DFT results

We ran r2SCAN on ScInGa3AlN6 (space group Cm) (remark: doubtful: it includes the strain energy of another functional's geometry) and found that its energy of mixing ΔE_mix (reference states: In2Ga3AlN6 and Sc2Ga3AlN6, both in space group Cm) is -8.819 meV atom⁻¹.